First-principles data

MoRh2Zn (space group P4/mmm, no. 123), (110) facet, slab thickness = 3.9 Å
functional: DFT-LDA
remark: doubtful: it includes the strain energy of another functional's geometry
surface energy: 2.72 J/m2

CuO4S (space group P-42c, no. 112), (101) facet, slab thickness = 3.9 Å
functional: r2SCAN meta-GGA
remark: doubtful: it includes the strain energy of another functional's geometry
surface energy: 0.15 J/m2

Cl3RbSr (space group Pnma, no. 62), (100) facet, slab thickness = 7.9 Å
functional: r2SCAN meta-GGA
surface energy: 0.29 J/m2

Ag9Cu (space group P4/mmm, no. 123), (110) facet, slab thickness = 6.1 Å
functional: DFT-LDA
remark: doubtful: it includes the strain energy of another functional's geometry
surface energy: 1.32 J/m2

BiGeY (space group Cmcm, no. 63), (001) facet, slab thickness = 8.3 Å
functional: r2SCAN meta-GGA
surface energy: 0.68 J/m2

Cs2S4SrZn2 (space group C2/m, no. 12), (110) facet, slab thickness = 11.8 Å
functional: HISS
remark: doubtful: it includes the strain energy of another functional's geometry
surface energy: 0.37 J/m2

Pt4V (space group I4/m, no. 87), (101) facet, slab thickness = 9.8 Å
functional: DFT (PBEsol)
surface energy: 2.63 J/m2

Ga5Ni4Ru (space group P4/mmm, no. 123), (110) facet, slab thickness = 8.3 Å
functional: r²SCAN-L
remark: doubtful: it includes the strain energy of another functional's geometry
surface energy: 1.10 J/m2

In3GaAl2N6 (space group C2), (100) surface, 5.0 Å film
functional: MS0
remark: doubtful: it includes the strain energy of another functional's geometry
surface energy: 1.87 J/m2

HgPb2S3 (space group C2/m, no. 12), (010) facet, slab thickness = 14.8 Å
functional: HSE06 hybrid DFT
surface energy: 0.15 J/m2

Cu2Ni2Ru (space group R-3m, no. 166), (11-20) facet, slab thickness = 7.7 Å
functional: DFT (PBEsol)
surface energy: 2.49 J/m2

YNi2SiP (space group I4mm), (100) surface, 7.7 Å film
functional: vdW-DF-cx
surface energy: 2.19 J/m2

NbW (space group P4/nmm, no. 129), (001) facet, slab thickness = 12.9 Å
functional: DFT (PBEsol)
surface energy: 3.19 J/m2

Cs2H6Si (space group Fm-3m, no. 225), (110) facet, slab thickness = 11.8 Å
functional: r2SCAN meta-GGA
surface energy: 0.20 J/m2

AsHgP (space group P3m1, no. 156), (11-20) facet, slab thickness = 7.0 Å
functional: mBEEF
remark: doubtful: it includes the strain energy of another functional's geometry
surface energy: 0.29 J/m2

Al2Mn2V3 (space group R-3m, no. 166), (10-11) facet, slab thickness = 10.6 Å
functional: PET-OMat-S (machine-learned potential)
surface energy: 2.83 J/m2

FeNi5Pd2 (space group I4/mmm, no. 139), (100) facet, slab thickness = 3.6 Å
functional: HSE12s
remark: doubtful: it includes the strain energy of another functional's geometry
surface energy: 1.07 J/m2

MgAu2Bi (space group P4/mmm), (110) surface, 7.3 Å film
functional: HSE12s
remark: doubtful: it includes the strain energy of another functional's geometry
surface energy: 0.55 J/m2

Ga2RuSc6 (space group P-62m, no. 189), (10-10) facet, slab thickness = 19.8 Å
functional: DFT (PBEsol)
surface energy: 1.39 J/m2

Ca4S5Sr (space group C2/m, no. 12), (100) facet, slab thickness = 11.6 Å
functional: r²SCAN+D3(BJ)
surface energy: 1.50 J/m2

BaCuGa2 (space group Cmcm, no. 63), (001) facet, slab thickness = 14.2 Å
functional: r²SCAN+D3(BJ)-ATM
surface energy: 1.00 J/m2

Ga4LaSc2 (space group Immm, no. 71), (010) facet, slab thickness = 8.3 Å
functional: vdW-DF-C09
remark: doubtful: it includes the strain energy of another functional's geometry
surface energy: 1.62 J/m2

Cl2I2MgRb2 (space group I4/mmm, no. 139), (100) facet, slab thickness = 7.6 Å
functional: r2SCAN meta-GGA
surface energy: 0.22 J/m2

Ir8Ru (space group I4/mmm, no. 139), (110) facet, slab thickness = 17.2 Å
functional: SevenNet-0 (machine-learned potential)
surface energy: 2.74 J/m2

Al4NiPtRu2 (space group P4/mmm, no. 123), (110) facet, slab thickness = 8.5 Å
functional: r²SCAN+rVV10
surface energy: 2.28 J/m2

CuLi2Sn2 (space group I4_1/amd, no. 141), (001) facet, slab thickness = 9.6 Å
functional: SG4
remark: doubtful: it includes the strain energy of another functional's geometry
surface energy: 1.02 J/m2

Al3RhSc3Si2 (space group P-62m, no. 189), (10-10) facet, slab thickness = 5.7 Å
functional: HSE06 hybrid DFT
remark: doubtful: it includes the strain energy of another functional's geometry
surface energy: 1.64 J/m2

Al3N4Ti (space group I4/mmm, no. 139), (100) facet, slab thickness = 6.2 Å
functional: HSE03
remark: doubtful: it includes the strain energy of another functional's geometry
surface energy: 1.48 J/m2

Ta5Mo (space group Cmmm), (010) surface, 13.8 Å film
functional: HISS
remark: doubtful: it includes the strain energy of another functional's geometry
surface energy: 2.98 J/m2

RhCu5 (space group P4/mmm), (110) surface, 3.7 Å film
functional: HSE06 hybrid DFT
remark: doubtful: it includes the strain energy of another functional's geometry
surface energy: 1.60 J/m2

Pb2S2SnTe (space group P-3m1, no. 164), (10-10) facet, slab thickness = 14.8 Å
functional: DFT (PBEsol)
surface energy: 0.34 J/m2

Au6CuIn2 (space group P4_2/mnm, no. 136), (110) facet, slab thickness = 12.5 Å
functional: DFT (PBEsol)
surface energy: 1.01 J/m2